compound & symmetry & theory & effective mass of electrons [m_0] \\
\hline
BaAs₂F₈ & C2/m, monoclinic & r2SCAN+D3(BJ) & 1.59 \\